α-cristobalite SiO2(101) surface with 4.9 single silanol groups per nm², band of the O-H stretch of weakly hydrogen-bonded OH bonded to Si (the higher in wavenumber of 2 such; 2 modes per cell) at the reacting site before the step O-H* + Si(nPr)(OMe)3 → O-Si(OMe)3* + C3H8, cell area 1.6 nm² | r2SCAN+rVV10 | avg. bond length (stretching bonds) 0.964 Å | longitudinal interatomic force constant (Cartesian IFC) of the bond 48.9 eV/Å² | dHB(H···O) 2.55 Å